DFT results

HSE gives Ca2Al3SnGe4 (calcium aluminum tin germanide) (Cm) (remark: doubtful: the cell and its end members may not have kept one structure) an enthalpy of mixing ΔH_mix from the P-3m1 end members CaAl2Ge2 and CaSn2Ge2 of 45.41 meV/atom.